Relaxed structures from a DFT study of Pt on Al's site in InAl7N8 (Cm)

They can include metastable forms and reference structures, such as a clean host or a free molecule. Learned potentials proposed many of the starting structures, and made any amorphous part.

A periodic cell (Al55In8N64Pt, charge -3), relaxed in r2SCAN:
128
Lattice="-10.1702 -6.3149 -0.003 10.1702 -6.3149 0.003 0.0301 -6.3149 10.9582" pbc="T T T"
In -5.037 -9.5 0.013
Al -0.03 -9.475 0.035
N 1.923 -9.466 0.012
In 5.133 -9.444 0.016
In -10.16 -6.315 0.005
N -8.036 -6.315 -0.001
Al -5.092 -6.314 0.031
N -3.147 -6.315 0.02
In -0.031 -6.315 0.002
Al 5.064 -6.315 0.026
Al -0.03 -3.155 0.035
N 1.923 -3.164 0.012
Al -7.608 -7.907 0.95
Al -2.537 -11.109 0.978
Al 2.563 -11.038 0.953
N -0.641 -10.932 0.999
N -0.673 -8.01 1.017
Al -2.561 -7.918 0.965
Al 2.527 -7.887 0.953
N -5.726 -7.79 0.995
N 4.383 -7.767 0.992
Al 7.634 -7.836 0.98
N 4.383 -4.862 0.991
N -5.726 -4.839 0.995
Al -2.561 -4.712 0.965
Al 2.526 -4.744 0.952
N -0.673 -4.62 1.017
N -0.641 -1.698 0.999
N -3.306 -10.633 2.591
N 6.865 -8.312 2.593
N 1.924 -10.964 2.72
N -8.247 -7.981 2.716
Al 5.083 -7.853 2.74
Al 5.082 -4.777 2.739
Al 5.04 -11.073 2.771
Al -0.024 -11.044 2.764
Al -5.13 -7.872 2.768
Al -0.022 -7.914 2.757
N 1.877 -7.903 2.759
Al 10.146 -7.9 2.767
N -3.2 -7.813 2.773
N -3.2 -4.817 2.773
Al -0.022 -4.716 2.757
N 1.877 -4.727 2.758
Pt 7.338 -6.315 3.029
N -0.709 -9.457 3.531
N -5.896 -6.315 3.506
N 4.277 -6.315 3.533
N -0.709 -3.173 3.532
Al -7.584 -9.482 3.646
Al 2.586 -9.463 3.649
N -0.058 -12.63 3.705
Al 2.257 -12.63 3.656
N -5.697 -9.473 3.678
N 4.474 -9.472 3.681
Al 7.575 -9.547 3.67
Al -2.596 -9.399 3.667
Al -2.511 -6.315 3.658
N -0.582 -6.315 3.671
Al 2.438 -6.315 3.66
In -4.971 -12.629 5.404
In 5.053 -12.63 5.437
Al 0.001 -12.63 5.536
In -10.15 -9.466 5.471
N -8.043 -9.478 5.491
Al -5.098 -9.487 5.502
N -3.142 -9.458 5.516
In 0.02 -9.479 5.474
N 2.127 -9.467 5.494
Al 5.072 -9.457 5.505
N 7.028 -9.487 5.519
N -2.979 -6.315 5.489
Al -0.026 -6.315 5.52
N 1.909 -6.315 5.517
N 1.989 -12.63 5.595
N -2.956 -12.629 5.707
Al -2.514 -14.202 6.444
Al 2.576 -14.215 6.447
Al -7.592 -11.058 6.423
Al -2.514 -11.057 6.444
Al 7.631 -11.053 6.429
Al 2.577 -11.045 6.447
Al -2.539 -7.892 6.427
Al 2.578 -7.886 6.426
N -0.625 -14.111 6.512
N -0.625 -11.149 6.512
N -5.728 -10.956 6.481
N 4.453 -10.928 6.496
N -5.718 -8.017 6.493
N 4.443 -7.987 6.484
N -0.655 -7.782 6.493
N -0.656 -4.849 6.494
Al 0.016 -14.197 8.239
N -8.238 -11.072 8.237
Al 0.015 -11.063 8.239
Al -5.061 -11.033 8.218
Al 5.095 -11.031 8.233
N 7.01 -11.033 8.224
Al -5.075 -7.913 8.23
N -3.161 -7.912 8.221
Al 0.016 -7.875 8.228
N 1.932 -7.873 8.24
Al 5.109 -7.912 8.221
Al 0.016 -4.755 8.228
N -3.155 -14.252 8.268
N 1.929 -14.2 8.257
N 1.929 -11.06 8.256
N -3.155 -11.008 8.268
N -0.69 -12.63 8.995
N -5.769 -9.476 9.005
N 4.401 -9.469 9.008
N -0.678 -6.315 8.992
Al -2.47 -15.795 9.126
N -0.543 -15.794 9.135
Al 2.517 -15.79 9.137
Al -7.546 -12.63 9.13
N -5.628 -12.63 9.134
Al -2.587 -12.63 9.116
Al 2.6 -12.63 9.134
N 4.51 -12.63 9.125
Al 7.594 -12.63 9.091
Al -2.47 -9.465 9.126
N -0.543 -9.465 9.135
Al 2.517 -9.47 9.137
N -2.908 -15.797 10.927
N 7.011 -12.63 10.86
N -2.908 -9.463 10.926
N 2.108 -12.63 10.956

A periodic cell (Al55In8N64Pt, charge -2, atomic moments summing to 0.8 μB), relaxed in r2SCAN:
128
Lattice="-10.1702 -6.3149 -0.003 10.1702 -6.3149 0.003 0.0301 -6.3149 10.9582" pbc="T T T"
In -5.048 -9.498 0.011
N -2.944 -9.496 0.01
Al -0.023 -9.465 0.026
N 1.923 -9.469 0.015
In 5.122 -9.447 0.014
In -10.157 -6.315 0.003
N -8.038 -6.315 0.001
Al -5.1 -6.315 0.033
N -3.152 -6.315 0.033
In -0.034 -6.316 0
N 2.072 -6.315 0
Al 5.049 -6.315 0.039
Al -0.022 -3.166 0.025
N 1.923 -3.162 0.015
N -2.944 -3.135 0.01
Al -7.611 -7.903 0.947
Al 2.51 -7.89 0.948
Al 2.51 -4.741 0.948
Al -2.514 -11.104 1.007
Al 2.56 -11.042 0.951
N -0.623 -10.919 0.987
N -0.671 -8.008 1.017
Al -2.556 -7.914 0.967
N -5.731 -7.789 1.001
N 4.365 -7.773 0.993
Al 7.656 -7.841 1.01
N 4.365 -4.857 0.993
N -5.732 -4.84 1.001
Al -2.556 -4.716 0.967
N -0.671 -4.622 1.016
N -0.622 -1.712 0.987
Al -0.003 -11.033 2.745
N 1.93 -10.991 2.736
N -3.345 -10.889 2.652
N 6.826 -8.057 2.655
N -8.241 -7.954 2.732
Al 5.009 -7.882 2.743
Al 5.009 -4.748 2.743
Al -0.003 -1.597 2.745
Al 5.048 -11.071 2.767
Al -5.122 -7.875 2.764
N -3.198 -7.861 2.776
Al -0.031 -7.913 2.76
N 1.88 -7.907 2.765
N -3.199 -4.769 2.776
Al -0.031 -4.717 2.759
N 1.881 -4.723 2.765
Pt -2.169 -12.631 3.324
N -0.727 -9.47 3.515
N -5.852 -6.315 3.515
N 4.327 -6.315 3.521
N -0.727 -3.16 3.515
Al -2.628 -9.493 3.649
N -0.109 -12.629 3.748
Al 2.37 -12.63 3.659
Al -7.593 -9.473 3.655
N -5.697 -9.465 3.679
Al 2.577 -9.471 3.658
N 4.473 -9.48 3.681
Al 7.542 -9.453 3.652
Al -2.518 -6.315 3.659
N -0.591 -6.315 3.669
Al 2.46 -6.315 3.659
In -4.983 -12.629 5.424
In 5.068 -12.63 5.463
N -8.053 -9.474 5.491
Al -5.097 -9.489 5.515
N -3.146 -9.472 5.517
In 0.004 -9.48 5.466
N 2.118 -9.47 5.494
Al 5.074 -9.456 5.518
N 7.024 -9.473 5.519
In 10.174 -9.465 5.469
N -2.976 -6.315 5.492
Al -0.028 -6.315 5.518
N 1.916 -6.315 5.509
Al 0.037 -12.63 5.59
N 2.001 -12.63 5.577
N -2.974 -12.629 5.732
Al -7.605 -11.057 6.426
Al 7.631 -11.05 6.436
Al -2.539 -7.894 6.433
Al 2.566 -7.888 6.429
Al -2.516 -14.202 6.467
Al 2.577 -14.22 6.452
N -0.625 -14.111 6.52
Al -2.516 -11.057 6.467
N -0.624 -11.149 6.521
N -5.739 -10.954 6.485
Al 2.578 -11.04 6.452
N 4.453 -10.926 6.503
N -5.718 -8.018 6.5
N 4.432 -7.99 6.488
N -0.656 -7.783 6.494
N -0.657 -4.847 6.494
Al 0.013 -14.199 8.248
N -8.248 -11.072 8.24
Al 0.013 -11.061 8.248
Al -5.068 -11.033 8.224
Al 5.094 -11.03 8.242
N 7.008 -11.038 8.247
Al -5.076 -7.915 8.239
N -3.163 -7.907 8.244
Al 0.006 -7.874 8.233
N 1.923 -7.873 8.243
Al 5.102 -7.912 8.227
Al 0.005 -4.755 8.233
N -3.16 -14.257 8.289
N 1.928 -14.198 8.258
N 1.928 -11.062 8.258
N -3.16 -11.003 8.289
N -0.696 -12.63 8.997
N -5.774 -9.476 9.009
N 4.396 -9.468 9.012
N -0.692 -6.315 9.002
N -0.551 -15.792 9.141
Al 2.512 -15.792 9.137
Al -7.553 -12.63 9.129
N -5.634 -12.63 9.138
Al -2.592 -12.63 9.127
Al 2.6 -12.63 9.139
N 4.516 -12.63 9.139
Al 7.584 -12.63 9.138
N -0.551 -9.468 9.14
Al 2.512 -9.469 9.137
Al -2.475 -15.8 9.152
Al -2.475 -9.46 9.151
N 7.019 -12.63 10.958

A periodic cell (Al27In4N32Pt, charge -2, atomic moments summing to 0.8 μB), relaxed in r2SCAN with forces of up to 0.18 eV/Å left:
64
Lattice="-5.0701 6.3149 5.4776 5.0701 6.3149 -5.4776 -5.1002 6.3149 -5.4806" pbc="T T T"
Al -0.076 11.03 -8.155
N -0.698 9.406 -7.438
Al -2.599 9.484 -7.285
Al -2.637 15.756 -7.324
Pt -2.521 12.094 -7.21
N -0.343 12.637 -7.203
In -5.019 12.608 -5.555
In 0.016 9.439 -5.475
N 2.123 9.48 -5.481
Al -0.036 6.29 -5.444
Al -5.128 9.45 -5.43
N -3.193 9.409 -5.418
Al -5.12 15.752 -5.437
N -3.174 15.774 -5.448
N -2.969 12.661 -5.178
N -0.708 7.749 -4.493
Al -2.571 7.856 -4.523
Al 2.514 7.887 -4.494
N -5.734 10.937 -4.475
Al -2.52 11.014 -4.533
Al -2.51 14.247 -4.469
N -5.736 14.276 -4.475
N -5.75 17.222 -4.456
N -5.768 7.986 -4.446
N -0.632 11.123 -4.43
N 1.706 4.402 -2.988
N 1.77 8.1 -2.854
Al -0.096 4.713 -2.759
N -3.195 4.684 -2.726
Al -5.121 7.888 -2.695
N -3.19 7.895 -2.724
Al -0.027 7.873 -2.746
Al -5.087 11.009 -2.733
N -3.18 10.992 -2.694
Al 0.008 11.037 -2.697
Al -5.08 14.187 -2.737
N -3.175 14.231 -2.676
N -0.767 6.297 -1.987
N -5.807 9.463 -1.957
N -0.71 12.612 -1.959
Al -2.515 3.15 -1.81
N -0.612 3.129 -1.792
Al -2.671 6.294 -1.808
Al -2.499 9.438 -1.844
N -0.601 9.464 -1.794
Al -7.575 12.611 -1.813
N -5.651 12.602 -1.819
Al -2.601 12.608 -1.845
N -2.942 9.409 -0.038
In -5.048 9.464 -0.009
N -8.082 12.604 0.006
N -3.156 12.609 0.005
In -0.018 12.612 0.012
Al -5.069 6.302 0.099
N -3.114 6.297 0.08
Al -7.657 11.032 0.944
Al -2.528 11.009 0.896
Al -2.512 4.719 0.978
Al -2.51 7.872 0.982
N -5.8 11.142 0.97
N -5.7 7.797 1.051
N -3.153 4.769 2.79
N -3.145 7.832 2.798
Al -5.052 7.872 2.788

A periodic cell (Al55In8N64Pt, charge -2, atomic moments summing to 0.8 μB), relaxed in r2SCAN:
128
Lattice="-10.1702 -6.3149 -0.003 10.1702 -6.3149 0.003 0.0301 -6.3149 10.9582" pbc="T T T"
In 0.018 -12.628 0.024
In -5.048 -9.486 0.014
Al -0.037 -9.488 0.05
N 1.914 -9.484 0.027
N -8.035 -6.315 0.011
Al -5.09 -6.314 0.042
N -3.143 -6.316 0.028
In -0.026 -6.321 0.004
N 2.079 -6.315 0.003
Al 5.052 -6.317 0.04
N 7.003 -6.315 0.01
Al -0.016 -3.156 0.048
N 1.931 -3.155 0.028
In -5.045 -3.141 0.012
Al 2.506 -7.895 0.947
Al 7.647 -7.901 0.917
Al -2.552 -11.05 0.991
Al 2.564 -11.048 0.969
N -0.66 -10.946 1.032
N -0.664 -8.015 1.026
Al -7.614 -7.897 0.97
Al -2.55 -7.906 0.972
N -5.731 -7.784 1.015
N 4.356 -7.778 0.977
N 4.384 -4.855 0.99
N -5.725 -4.841 1.016
Al -2.543 -4.725 0.976
Al 2.529 -4.743 0.952
N -0.658 -4.625 1.02
N -0.643 -1.697 1.016
N 6.793 -8.229 2.496
N -3.3 -10.829 2.63
Al 5.005 -7.898 2.723
Al 5.072 -4.731 2.736
Al 5.087 -11.064 2.775
Al -0.019 -11.033 2.783
N 1.917 -11.014 2.758
N -8.265 -7.928 2.757
Al -5.096 -7.876 2.77
Al -0.019 -7.918 2.769
N 1.893 -7.913 2.769
Al 10.116 -7.893 2.803
N -3.181 -7.838 2.779
N -3.17 -4.783 2.787
Al -0.001 -4.739 2.759
N 1.905 -4.728 2.763
N -0.717 -9.465 3.533
N -5.821 -6.311 3.523
N 4.353 -6.311 3.503
N -0.675 -3.205 3.525
Al -2.619 -9.478 3.635
Pt -2.444 -13.135 3.672
Al 2.434 -12.632 3.667
Al -7.591 -9.469 3.657
N -5.692 -9.457 3.683
Al 2.582 -9.478 3.666
N 4.476 -9.484 3.687
Al 7.593 -9.443 3.667
Al -2.495 -6.312 3.665
N -0.567 -6.326 3.677
Al 2.482 -6.316 3.655
N -0.296 -12.594 3.751
In -4.973 -12.623 5.413
In -10.149 -9.473 5.473
N -8.037 -9.478 5.498
Al -5.089 -9.481 5.513
N -3.135 -9.456 5.516
In 0.024 -9.47 5.474
N 2.135 -9.467 5.503
Al 5.084 -9.465 5.521
N 7.022 -9.508 5.537
In -5.076 -6.314 5.471
N -2.957 -6.318 5.498
Al -0.007 -6.315 5.524
N 1.939 -6.315 5.51
Al 0.025 -12.621 5.57
N 1.992 -12.629 5.56
N -2.928 -12.59 5.731
Al -2.488 -14.219 6.425
Al -7.587 -11.057 6.43
Al 7.646 -11.061 6.446
Al -2.521 -7.888 6.435
Al 2.588 -7.885 6.433
Al 2.579 -14.217 6.452
N -0.603 -14.11 6.525
N -0.606 -11.137 6.53
N -5.717 -10.957 6.484
Al -2.488 -11.009 6.47
Al 2.579 -11.043 6.454
N 4.452 -10.932 6.508
N -5.714 -8.014 6.503
N 4.459 -7.981 6.483
N -0.639 -7.778 6.506
N -0.64 -4.853 6.506
N -8.232 -11.075 8.244
Al -5.059 -11.034 8.227
Al 5.103 -11.03 8.245
Al -5.068 -7.916 8.242
N -3.151 -7.907 8.244
Al 0.024 -7.872 8.242
N 1.941 -7.872 8.247
Al 5.12 -7.909 8.226
Al 0.02 -4.759 8.242
N -3.143 -14.244 8.255
Al 0.025 -14.2 8.256
N 1.938 -14.198 8.264
Al 0.031 -11.061 8.259
N 1.942 -11.063 8.264
N -3.15 -11.013 8.267
N 7.017 -11.041 8.253
N -0.685 -12.63 9.001
N -5.768 -9.479 9.009
N 4.408 -9.463 9.01
N -0.679 -6.317 9.016
Al -2.466 -15.789 9.13
Al 2.517 -15.795 9.145
Al -7.54 -12.631 9.139
N -5.621 -12.63 9.145
Al -2.579 -12.632 9.122
Al 2.612 -12.632 9.144
N 4.529 -12.63 9.142
Al 7.596 -12.628 9.141
Al -2.458 -9.473 9.125
Al 2.524 -9.466 9.145
N -0.541 -15.798 9.151
N -0.534 -9.464 9.151
N -2.913 -15.781 10.937
N -2.911 -9.494 10.919

A periodic cell (Al27In4N32Pt, charge -2, atomic moments summing to 0.8 μB), relaxed in r2SCAN with forces of up to 0.12 eV/Å left:
64
Lattice="-5.0701 6.3149 5.4776 5.0701 6.3149 -5.4776 -5.1002 6.3149 -5.4806" pbc="T T T"
Al -0.023 11.015 -8.199
Pt -2.409 12.899 -7.708
N -0.737 9.465 -7.432
Al -2.625 9.497 -7.304
Al -2.653 15.83 -7.312
N -0.305 12.563 -7.241
N -3.017 6.327 -5.479
Al -0.053 6.334 -5.457
In 5.041 6.324 -5.481
N -3.178 9.495 -5.455
In 0.026 9.47 -5.475
N 2.129 9.5 -5.497
In -5.025 12.652 -5.547
N -3.187 15.807 -5.457
Al -0.044 12.622 -5.404
N -3.008 12.641 -5.223
N -0.746 7.79 -4.509
Al -2.603 7.913 -4.537
Al 2.547 7.883 -4.502
N -5.724 8.052 -4.508
N -5.761 10.974 -4.483
Al -2.554 11.062 -4.496
Al -2.555 14.223 -4.505
N -5.764 14.322 -4.476
N -5.752 17.253 -4.469
N -0.665 11.14 -4.438
N 1.64 8.258 -2.918
N 1.8 4.585 -2.808
N -3.169 4.701 -2.744
Al -0.049 4.778 -2.745
Al -5.159 7.881 -2.724
N -3.204 7.942 -2.725
Al -0.142 7.927 -2.749
Al -5.116 11.044 -2.743
N -3.214 11.022 -2.683
Al -0.026 11.071 -2.705
Al -5.106 14.233 -2.738
N -3.199 14.267 -2.688
N -0.788 6.335 -1.977
N -5.826 9.488 -1.97
N -0.739 12.647 -1.969
Al -2.633 12.645 -1.852
Al -2.5 3.176 -1.828
N -0.596 3.175 -1.824
Al -2.698 6.32 -1.817
Al -2.548 9.487 -1.804
N -0.656 9.511 -1.788
N -5.683 12.641 -1.83
Al -7.601 12.658 -1.825
Al -0.02 3.204 0.018
In -5.075 9.486 -0.013
N -2.975 9.486 0.016
Al -0.042 9.474 0.033
N -3.187 12.648 -0.02
N -3.147 6.332 0.07
Al -7.639 11.066 0.939
Al -2.532 4.751 0.96
N -5.734 7.808 1.026
Al -2.536 7.912 0.968
Al -2.539 11.102 0.982
N -5.772 11.181 0.979
N -3.181 4.818 2.779
Al -5.088 7.9 2.763
N -3.177 7.883 2.783

A periodic cell (Al27In4N32Pt, charge +3), relaxed in HSE06:
64
Lattice="-5.0701 6.3149 5.4776 5.0701 6.3149 -5.4776 -5.1002 6.3149 -5.4806" pbc="T T T"
Al -0.017 10.953 -8.247
N -0.747 9.465 -7.427
Al -2.605 9.38 -7.253
Pt -2.558 12.63 -7.336
N -0.604 12.63 -7.283
N -2.983 6.315 -5.477
N 1.902 6.315 -5.46
In -0.01 9.472 -5.481
N 2.087 9.474 -5.469
N -3.01 12.63 -5.481
Al -0.058 6.315 -5.448
N -3.184 9.462 -5.448
N -3.184 15.797 -5.447
Al 2.562 7.887 -4.629
N -0.677 7.789 -4.469
Al -2.561 7.875 -4.527
N -5.761 7.991 -4.479
N -5.762 10.932 -4.463
Al -2.538 10.962 -4.482
N -0.688 11.149 -4.461
N -5.762 14.327 -4.463
Al -2.538 14.298 -4.482
N -5.761 17.268 -4.479
Al -5.087 7.992 -2.769
N -3.203 4.725 -2.708
Al -0.149 4.743 -2.717
N 1.866 4.738 -2.723
N -3.203 7.904 -2.708
Al -0.149 7.887 -2.717
N 1.866 7.892 -2.723
Al -5.118 11.047 -2.719
N -3.204 11.035 -2.72
Al -0.04 11.07 -2.71
Al -5.118 14.212 -2.719
N -3.204 14.225 -2.72
N -0.731 12.63 -1.954
N -0.733 6.315 -1.938
N -5.818 9.479 -1.95
Al -2.524 3.155 -1.82
N -0.6 3.159 -1.812
Al -2.632 6.315 -1.813
Al -2.525 9.475 -1.82
N -0.601 9.471 -1.812
Al -7.675 9.565 -1.775
Al -7.592 12.63 -1.826
N -5.679 12.63 -1.817
Al -2.614 12.63 -1.842
Al -0.037 3.158 0.033
N -3.168 6.315 0.037
In -0.096 6.315 0.028
In -5.08 9.473 -0.003
N -2.983 9.471 0.008
Al -0.037 9.472 0.033
In -10.146 12.63 -0.025
Al -5.08 6.315 0.143
Al -2.508 11.057 0.849
Al -2.547 4.724 0.962
N -5.758 7.796 1.016
Al -2.547 7.906 0.962
Al -7.631 11.069 0.951
N -5.747 11.156 1.008
N -3.194 4.753 2.76
Al -5.11 7.874 2.768
N -3.194 7.876 2.76

A periodic cell (Al27In4N32Pt, charge +2, net moment 1 μB), relaxed in HSE06:
64
Lattice="-5.0701 6.3149 5.4776 5.0701 6.3149 -5.4776 -5.1002 6.3149 -5.4806" pbc="T T T"
Al -0.015 10.98 -8.231
N -0.743 9.475 -7.433
Al -2.612 9.425 -7.281
Pt -2.534 12.63 -7.306
Al -2.612 15.836 -7.281
N -0.556 12.63 -7.228
Al -0.05 6.315 -5.455
N 1.909 6.316 -5.475
N -3.173 9.477 -5.455
In 0.002 9.47 -5.487
N 2.102 9.48 -5.476
N -3.173 15.784 -5.455
Al -5.125 9.477 -5.446
N -2.951 12.63 -5.378
Al -5.125 15.784 -5.446
Al 2.556 7.887 -4.614
N -0.685 7.788 -4.486
Al -2.56 7.882 -4.538
N -5.754 7.994 -4.474
N -5.745 10.942 -4.468
Al -2.519 10.982 -4.473
N -0.659 11.141 -4.452
N -5.745 14.318 -4.468
Al -2.519 14.278 -4.473
N -5.754 17.267 -4.474
N 1.849 4.734 -2.792
N 1.848 7.897 -2.792
Al -5.085 7.966 -2.753
N -3.192 4.729 -2.714
Al -0.113 4.75 -2.741
N -3.192 7.902 -2.714
Al -0.114 7.881 -2.741
Al -5.109 11.04 -2.721
N -3.193 11.025 -2.707
Al -0.02 11.065 -2.707
Al -5.108 14.221 -2.721
N -3.192 14.236 -2.707
N -5.813 9.471 -1.955
N -0.72 12.63 -1.958
N -0.713 6.316 -1.942
Al -2.509 3.163 -1.822
N -0.585 3.166 -1.815
Al -2.612 6.316 -1.813
Al -2.509 9.468 -1.822
N -0.585 9.465 -1.814
Al -7.584 12.63 -1.829
N -5.67 12.63 -1.824
Al -2.607 12.63 -1.843
N -3.146 6.316 0.039
In -0.021 6.316 0.016
In -5.068 9.477 -0.01
N -2.968 9.466 0.001
In -10.151 12.63 -0.023
N -8.057 12.631 -0.005
Al -5.064 6.315 0.143
Al -7.631 11.064 0.939
Al -2.514 11.059 0.864
Al -2.527 4.729 0.959
N -5.729 7.805 1.026
Al -2.527 7.902 0.959
N -5.755 11.158 0.992
N -3.176 4.751 2.76
Al -5.09 7.88 2.771
N -3.176 7.88 2.76

A periodic cell (Al27In4N32Pt, charge +1, net moment 2 μB), relaxed in HSE06:
64
Lattice="-5.0701 6.3149 5.4776 5.0701 6.3149 -5.4776 -5.1002 6.3149 -5.4806" pbc="T T T"
Al -0.023 10.991 -8.219
N -0.738 9.468 -7.433
Al -2.62 9.433 -7.299
Pt -2.522 12.632 -7.281
Al -2.62 15.828 -7.299
N -0.52 12.631 -7.247
N -2.995 6.315 -5.48
N 1.91 6.316 -5.458
N -3.175 9.471 -5.455
In 0.001 9.47 -5.488
N 2.102 9.489 -5.485
N -3.174 15.789 -5.455
Al -0.047 6.315 -5.449
Al -5.127 9.475 -5.446
Al -5.127 15.786 -5.446
N -2.972 12.63 -5.34
Al 2.542 7.905 -4.578
N -0.689 7.789 -4.486
Al -2.562 7.884 -4.538
N -5.756 7.998 -4.47
N -5.747 10.945 -4.47
Al -2.527 10.994 -4.483
N -0.658 11.146 -4.456
N -5.747 14.316 -4.47
Al -2.527 14.266 -4.483
N -5.756 17.263 -4.47
N 1.839 4.628 -2.804
N 1.839 8.003 -2.805
N -3.19 4.727 -2.718
Al -0.073 4.732 -2.746
N -3.19 7.904 -2.718
Al -0.073 7.899 -2.747
Al -5.093 7.956 -2.741
Al -5.107 11.039 -2.722
N -3.192 11.026 -2.704
Al -0.018 11.069 -2.709
Al -5.107 14.222 -2.722
N -3.192 14.235 -2.704
N -0.694 6.316 -1.961
N -5.809 9.478 -1.955
N -0.725 12.63 -1.956
Al -2.509 3.163 -1.825
N -0.594 3.156 -1.813
Al -2.6 6.315 -1.823
Al -2.509 9.468 -1.825
N -0.594 9.474 -1.813
Al -7.588 12.63 -1.828
N -5.668 12.63 -1.821
Al -2.611 12.63 -1.832
N -3.138 6.316 0.032
In -0.015 6.315 0.003
In -5.069 9.476 -0.01
N -2.968 9.457 -0.007
Al -5.065 6.315 0.116
Al -2.528 11.041 0.9
Al -7.632 11.062 0.94
Al -2.53 4.733 0.961
N -5.728 7.8 1.021
Al -2.53 7.899 0.961
N -5.759 11.157 0.992
N -3.174 4.769 2.763
Al -5.088 7.877 2.768
N -3.174 7.862 2.763
In -5.063 6.315 5.466

A periodic cell (Al27In4N32Pt, net moment 3 μB), relaxed in HSE06:
64
Lattice="-5.0701 6.3149 5.4776 5.0701 6.3149 -5.4776 -5.1002 6.3149 -5.4806" pbc="T T T"
Al -0.007 11.014 -8.21
N -0.736 9.475 -7.435
Pt -2.494 12.631 -7.356
Al -2.625 9.442 -7.302
N -0.38 12.63 -7.269
Al -2.625 15.819 -7.302
N -2.997 6.315 -5.475
N 1.912 6.315 -5.451
N -3.174 9.473 -5.454
In -0.002 9.476 -5.487
N 2.1 9.49 -5.484
N -3.174 15.788 -5.454
Al -0.042 6.315 -5.445
Al -5.127 9.475 -5.442
Al -5.127 15.786 -5.443
N -3.03 12.63 -5.313
Al 2.538 7.91 -4.553
N -0.686 7.789 -4.49
Al -2.556 7.891 -4.538
N -5.753 8.001 -4.466
N -5.755 10.94 -4.466
Al -2.545 11.027 -4.495
N -0.664 11.153 -4.46
Al -2.545 14.234 -4.495
N -5.755 14.321 -4.466
N -5.753 17.26 -4.466
N 1.813 4.599 -2.808
N 1.813 8.032 -2.808
N -3.167 4.707 -2.728
Al -0.074 4.736 -2.738
Al -5.077 7.932 -2.732
N -3.167 7.924 -2.728
Al -0.074 7.895 -2.738
Al -5.107 11.035 -2.724
N -3.194 11.026 -2.696
Al -0.022 11.071 -2.714
Al -5.107 14.226 -2.724
N -3.194 14.235 -2.696
N -0.726 6.316 -1.965
N -5.807 9.471 -1.957
N -0.726 12.63 -1.953
N -0.598 3.147 -1.807
Al -2.506 3.158 -1.824
Al -2.63 6.315 -1.827
Al -2.506 9.473 -1.823
N -0.598 9.484 -1.807
Al -7.59 12.63 -1.824
N -5.669 12.63 -1.819
Al -2.615 12.63 -1.828
N -3.127 6.316 0.046
In -0.017 6.315 -0.009
In -5.072 9.47 -0.009
N -2.97 9.456 -0.006
Al -5.066 6.315 0.081
Al -2.532 11.036 0.925
Al -7.626 11.054 0.94
Al -2.529 4.733 0.963
N -5.734 7.793 1.018
Al -2.529 7.898 0.963
N -5.756 11.157 0.988
N -3.176 4.772 2.769
Al -5.092 7.875 2.764
N -3.176 7.859 2.769
In -5.069 6.316 5.473

A periodic cell (Al27In4N32Pt, charge -1, net moment 2 μB), relaxed in HSE06:
64
Lattice="-5.0701 6.3149 5.4776 5.0701 6.3149 -5.4776 -5.1002 6.3149 -5.4806" pbc="T T T"
Al -0.019 11.03 -8.191
N -0.743 9.476 -7.435
Pt -2.414 12.631 -7.389
Al -2.64 9.485 -7.316
Al -2.64 15.777 -7.316
N -0.293 12.63 -7.216
N -3.017 6.316 -5.479
Al -0.048 6.315 -5.453
N 1.904 6.316 -5.47
In 5.052 6.316 -5.475
N -3.179 9.48 -5.456
In 0.003 9.471 -5.486
N 2.105 9.494 -5.487
In -5.052 12.63 -5.522
N -3.178 15.78 -5.456
Al -5.128 9.481 -5.441
Al -5.128 15.781 -5.44
N -2.986 12.63 -5.263
N -0.71 7.785 -4.508
Al -2.572 7.894 -4.545
Al 2.525 7.901 -4.538
N -5.756 8.006 -4.46
N -5.743 10.953 -4.473
Al -2.533 11.035 -4.492
Al -2.533 14.225 -4.492
N -5.743 14.308 -4.473
N -5.756 17.255 -4.46
N -0.648 11.142 -4.444
N 1.76 4.583 -2.854
N 1.76 8.049 -2.854
Al -0.083 4.744 -2.752
Al -0.083 7.887 -2.753
N -3.171 4.7 -2.735
Al -5.089 7.916 -2.714
N -3.171 7.931 -2.734
Al -5.107 11.031 -2.728
N -3.195 11.018 -2.688
Al -0.011 11.062 -2.704
Al -5.107 14.23 -2.728
N -3.195 14.243 -2.689
N -0.755 6.316 -1.965
N -5.812 9.47 -1.957
N -0.725 12.63 -1.954
N -0.604 3.148 -1.803
Al -2.507 3.162 -1.823
Al -2.661 6.315 -1.816
Al -2.507 9.469 -1.823
N -0.603 9.482 -1.803
Al -7.593 12.63 -1.823
N -5.673 12.631 -1.825
Al -2.618 12.631 -1.837
In -5.067 9.476 -0.009
N -2.965 9.452 -0.01
Al -5.055 6.315 0.104
N -3.111 6.316 0.072
Al -2.546 11.045 0.939
Al -7.642 11.051 0.932
Al -2.517 4.735 0.968
N -5.718 7.804 1.033
Al -2.517 7.896 0.969
N -5.78 11.161 0.97
N -3.168 4.768 2.777
Al -5.081 7.884 2.774
N -3.168 7.863 2.777
